Simulation summary

Within r2SCAN, InAsTe$_3$ in #160 is found to have a formation energy of -0.17 eV per atom.

ordered AlSb$_{0.5}$As$_{0.5}$ in #115 was studied in r2SCAN+rVV10, where its density equals 4.03 g/cm³, its energy above competing phases equals 37 meV/atom and its cohesive energy equals 3.72 eV/atom.